At the DFT (r2SCAN) level, SrLa3Ni8 (R3m, no. 160) shows a resistivity × MFP, worst axis of 18.6 ×10⁻¹⁶ Ω m².
According to DFT (r2SCAN), CuFeS4 (P2/m, no. 10) has a resistivity × MFP, worst axis of 35.1 ×10⁻¹⁶ Ω m² and a spin polarization of the current of -15 %.
According to r2SCAN+U, FePtSnO6 (P42nm, no. 102) has a resistivity × MFP, worst axis of 248 ×10⁻¹⁶ Ω m².
At the DFT (r2SCAN) level, SrAg2GaAl (P4/nmm, no. 129) shows a resistivity × MFP, worst axis of 23.0 ×10⁻¹⁶ Ω m².
According to DFT (r2SCAN), Mg5Pt3 (I4/mcm, no. 140) has a resistivity × MFP, worst axis of 15.5 ×10⁻¹⁶ Ω m².
According to DFT (r2SCAN), Ca2PtCu3Sn4 (P-4m2, no. 115) has a resistivity × MFP, worst axis of 23.6 ×10⁻¹⁶ Ω m².
At the DFT (r2SCAN) level, ZrZnGaAl (Pmmm, no. 47) shows a resistivity × MFP, worst axis of 15.7 ×10⁻¹⁶ Ω m².
At the r2SCAN+U level, Ni3TeO8 (P2, no. 3) shows a resistivity × MFP, worst axis of 603 ×10⁻¹⁶ Ω m² and a spin polarization of the current of 100 %.
At the DFT (r2SCAN) level, Y2RhB6 (Pbam, no. 55) shows a resistivity × MFP, worst axis of 28.8 ×10⁻¹⁶ Ω m².
At the DFT (r2SCAN) level, La4AgAuN (Cmcm) shows a resistivity × MFP, worst axis of 54.1 ×10⁻¹⁶ Ω m².
At the DFT (r2SCAN) level, HfPd6Bi (P4/mmm, no. 123) shows a resistivity × MFP, worst axis of 34.4 ×10⁻¹⁶ Ω m².
According to DFT (r2SCAN), Co2NiInC (P4/mmm, no. 123) has a resistivity × MFP, worst axis of 26.9 ×10⁻¹⁶ Ω m².
At the DFT (r2SCAN) level, Ba3Ga4 (Immm) shows a resistivity × MFP, worst axis of 163 ×10⁻¹⁶ Ω m² and a spin polarization of the current of 4 %.
According to DFT (r2SCAN), Zr6RuBi2 (P-62m, no. 189) has a resistivity × MFP, worst axis of 39.3 ×10⁻¹⁶ Ω m².
At the DFT (r2SCAN) level, BaNi4In6 (I-42m, no. 121) shows a resistivity × MFP, worst axis of 65.2 ×10⁻¹⁶ Ω m².
At the DFT (r2SCAN) level, Ca2Pd3Bi2 (C2/m, no. 12) shows a resistivity × MFP, worst axis of 38.6 ×10⁻¹⁶ Ω m².